First-principles data

[HSE06 on r2SCAN geometries] amorphous InGaZnO4 (cooled at 3 K/ps), Ga atom (bonded to 4 O; 3.67 Å from the defect) at interstitial H (charge +1; as a hydroxyl; nearest metals In at 2.5 Å, In at 2.7 Å, In at 2.7 Å, Zn at 2.7 Å and Ga at 2.7 Å) (remark: such values missed their lab check; a learned potential made the glass): C_Q(⁷¹Ga) = 27.6 MHz